Calculated properties

Q: What does PBEsol give for Sn3In2O6 (I4/mmm) (remark: doubtful: the gap is so narrow that the bands may be crossed or inverted)?
A: The calculated smallest direct gap is 0.121 eV.

Task: estimate the HSE06@PBE result for SnGe3Si2N8 (Imm2) (under biaxial strain of -1% in the (001) plane).
Answer: calculated smallest direct gap 3.660 eV

Q: What does HSE06@PBE give for hexagonal Ge2Bi2Te5 (under biaxial strain of -1.5% in the (0001) plane)?
A: The calculated smallest direct gap is 1.044 eV.

Q: What does HSE06@PBE give for LiBaB3S6 (Cc) (under biaxial strain of +3% in the (001) plane)?
A: The calculated smallest direct gap is 4.003 eV.

Task: estimate the LDA result for GeSi2O6 (C222) (+3% uniaxial strain along [001], other dimensions held).
Answer: calculated smallest direct gap 4.438 eV

Task: estimate the HSE06 result for hexagonal diamond Si.
Answer: calculated smallest direct gap 1.812 eV
In the lab, Si (Fd-3m) shows a smallest direct gap of 3.4 eV (300 K).

Task: estimate the HSE06@PBE result for Pb5CdTe6 (C2/m) (+2% uniaxial strain along [100]).
Answer: calculated smallest direct gap 1.353 eV

Q: What does HSE06@PBE give for AgBiO2 (Pmc21) ((001) biaxial strain, ε∥ = +2%, ε⊥ = 0)?
A: The calculated smallest direct gap is 1.782 eV.